{"compound": "CuAl2", "space_group": "I4/mcm, #140", "system": "Sb randomly substituted for Al, 4% of Al sites, equivalent to 2.9 per 100 total lattice sites", "method": "PBEsol", "RMS atomic displacement from lattice sites [Å]": 0.06, "ε₁,max over all cells, relative to the perfect crystal at equal volume, ±2 points [%]": 0.8}
{"compound": "Rh", "space_group": "Fm-3m, #225", "system": "S randomly substituted for Rh, 2.9 for every 100 atomic sites of the perfect crystal", "method": "PBEsol", "remark": "not fully relaxed", "RMS atomic displacement from lattice sites [Å]": 0.10, "ε₁,max over all cells, relative to the perfect crystal at equal volume, ±2 points [%]": 0.1}
{"compound": "Ru", "space_group": "P6_3/mmc, #194", "system": "Ir randomly substituted for Ru, 6.2 for every 100 atomic sites of the perfect crystal", "method": "PBEsol", "RMS atomic displacement from lattice sites [Å]": 0.01, "ε₁,max over all cells, relative to the perfect crystal at equal volume, ±2 points [%]": 0.1}
{"compound": "TiN", "space_group": "Fm-3m, #225", "system": "F randomly substituted for N, 6% of N sites, equivalent to 2.9 per 100 total lattice sites", "method": "PBEsol", "RMS atomic displacement from lattice sites [Å]": 0.08, "ε₁,max over all cells, relative to the perfect crystal at equal volume, ±2 points [%]": 0.1}